Calculated properties

We ran HSE06 on the (110) surface of Au3Sn2Bi2 (space group C2/m) (8.1 Å film) (remark: doubtful) and found that its DOS near E$_F$ (about ±0.2 eV) is 0.359 states/eV per atom.